When the Zr-O bond-breaking reaction in wet etching of Zr silicate by aqueous HF (cluster model Zr(OSiH₃)₂(OH)-OSiH₃) (3 further explicit waters, etchant at 1 mol/L, a path on which the metal first binds the new group) is calculated with ωB97M-V/C-PCM//B3LYP-D4 (remark: this method missed its lab check; includes the metal's uptake of water; the metal may hold too few waters; forms with a further bridge, which can be much lower, were left out), the ΔG(separated reactants → reactant complex) at 25 °C is -58.8 kJ/mol, the ΔG of TS1 for Zr-F bond formation at 25 °C with respect to the separate reactants is -19.6 kJ/mol, the G_rel of the 1st intermediate (intact bond, new metal-bound group other than H2O, T = 25 °C, referenced to separated reactants) is -89.9 kJ/mol, the Gibbs free energy of TS2 (2 H transfers) relative to the separated reactants at 25 °C is -53.2 kJ/mol, the ΔG(IM2) relative to isolated reactants (bond unbroken, new metal-bound group other than H₂O, T = 25 °C) is -67.3 kJ/mol and the Gibbs free energy of TS3 (Zr-O bond cleavage) relative to the separated reactants at 25 °C is -19.8 kJ/mol.